DFT results

r2SCAN+rVV10 run on Cu2O(100) with 5.6 bridging OH per nm² (a model of copper's native oxide), carrying the product of O-H* + RuO4 → O-RuO3(OH)*, reaction RuO3(OH)* + H2 → RuHO2(OH)2*, 1.43 nm² cell (remark: its electronic state is in doubt; the precursor's own reaction is doubtful) finished: length of the new H-O bond in the product = 0.96 angstrom, length of the new Ru-H bond in the product = 1.60 angstrom
r2SCAN+rVV10 run on SiOCH model surface of methylated a-SiO2 (2.8 Si-CH3/nm², 1.4 OH/nm²), reaction CF3C2H4SH → C3H4F3S* + H* (by S-H scission, opening one of the surface's Si-O bonds), lateral cell area: 1.45 nm² (remark: one patch of a glass that a learned potential made; the slab may have a lower form) finished: length of the new H-O bond in the product = 0.97 angstrom, length of the new S-Si bond in the product = 2.18 angstrom
r2SCAN+rVV10 run on amorphous HfO2 with 6.7 OH per nm², reaction C3H9Si* + H2 → C3H10Si + H* at a full inhibitor layer of (dimethylamino)trimethylsilane (bound by SiMe3(NMe2) + H* → SiC3H9* + C2H7N; 2.5 per nm²), 1.19 nm² cell (remark: one patch of a glass that a learned potential made) finished: length of the new H-O bond in the product = 0.96 angstrom
r2SCAN+rVV10 run on amorphous Al2O3 with 7.2 OH/nm², reaction O-H* + RuO4 → O-RuO3(OH)*, lateral cell area: 1.11 nm² (remark: one patch of a glass that a learned potential made; other bonds change too; the slab has a lower form) finished: length of the new H-O bond in the product = 0.97 angstrom, length of the new Ru-O bond in the product = 1.87 angstrom
r2SCAN+rVV10 run on amorphous WO3 with 4.1 OH/nm² (model of the native oxide on W), reaction Mo(C6H6)2 → C12H11Mo* + H* (by C-H scission), lateral cell area: 1.46 nm² (remark: one patch of a glass that a learned potential made; the path was followed in a higher electronic state) finished: length of the new H-O bond in the product = 0.97 angstrom, length of the new C-W bond in the product = 2.24 angstrom